Pb4As2S5Te2 [R-3m] by DFT (LDA) => formation energy -0.51 eV/atom